compound	system	method	remark	shortest Au-Au internuclear distance in the cluster [Å]	closest contact with a surface S atom [Å]	net Bader charge of the cluster [e]	sum of the Hirshfeld spin moments of the cluster atoms [μB]	metal–support adhesion energy of the whole cluster, with the free cluster held in its adsorbed shape (positive if bound) [eV]
cluster of 3 Au atoms on a single layer of 1T-SnS₂	lowest flat-lying form	r2SCAN+rVV10	the flat form may be barely stable, or a saddle	2.62	2.49	0.14	0.5	1.79